| formula | space group | system | method | remark | isotropic component of the ⁹¹Zr hyperfine tensor [MHz] |
|---|---|---|---|---|---|
| hafnium zirconium oxide (HfZrO4) | Pc | Ti incorporated on the Hf sublattice paired with Y incorporated on the Hf sublattice (Ti_Hf–Y_Hf), polar orthorhombic phase, Hf and Zr in alternate (001) planes, charge 0, spin 1/2, about C1 symmetry, nucleus: Zr with 7 O at 2.03 to 2.29 Å, 2.27 Å from the atom with the most spin | r2SCAN on HSE06 geometries | hardly checked against measurements for such a metal; a lower, rearranged state exists; the isotropic part is numerically unsure by about 3 MHz; the isotropic part lacks core polarization; in a test radical the isotropic part was over 25% off the all-electron value | 4.85 |
| monoclinic ZrO2 | P21/c | F on O's site next to Y on Zr's site, charge -1, spin 1/2, on the O site with 3 Zr at a mean 2.09 Å, about C1 symmetry, nucleus: Zr with 6 O at 2.09 to 2.30 Å and 1 F at 2.18 Å, with the most spin | DD-PBE0 on HSE06 geometries | hardly checked against measurements for such a metal; much of the isotropic part may be the PAW potential's error; the isotropic part is numerically unsure by about 3 MHz; the orbital term is left out, and may be large; the isotropic part lacks core polarization | 60.4 |